At the HSE06 on r2SCAN+rVV10 geometries level, Hf0.5Zr0.5O2:Si,Ce (3.12 and 3.12 cat%, respectively) in the monoclinic P21/c phase (zero pressure, one Hf15Zr15SiCeO64 SQS) (remark: not checked against measurements) shows an energy of the highest filled state with respect to the polar Pca2_1 phase's, with the anions as the alignment reference of 0.02 eV and a CBO with respect to the polar Pca21 phase, aligned at the anions of 0.16 eV.
At the HSE06 on r2SCAN+rVV10 geometries level, carbon-substituted ZrO2 in the antipolar orthorhombic Pbca structure (1.56% of anion sites substituted, compensating vacancies on 1.56% of oxygen sites) (Zr32CO62 supercell, zero stress) (remark: not checked against measurements) shows an energy of the highest filled state with respect to the polar Pca2_1 phase's, with the anions as the alignment reference of 0.10 eV and a CBO with respect to the polar Pca21 phase, aligned at the anions of -0.24 eV.
According to HSE06 on r2SCAN+rVV10 geometries, non-polar orthorhombic (Pbcn) HfO2 with Mg on 3.12% of the cation sites and Ta on 6.25% of the cation sites (stress-free, one quasi-random Hf29Ta2MgO64 cell) (remark: not checked against measurements) has an energy of the highest filled state with respect to the polar Pca2_1 phase's, with the anions as the alignment reference of -0.29 eV and a CBO with respect to the polar Pca21 phase, aligned at the anions of 0.19 eV.
According to HSE06 on r2SCAN+rVV10 geometries, ZrO2:Zn,Mo (3.12 and 3.12 cat%, respectively) in the monoclinic P21/c phase (zero pressure, one Zr30ZnMoO64 SQS) (remark: not checked against measurements) has an energy of the highest filled state with respect to the polar Pca2_1 phase's, with the anions as the alignment reference of -0.02 eV and a CBO with respect to the polar Pca21 phase, aligned at the anions of -0.09 eV.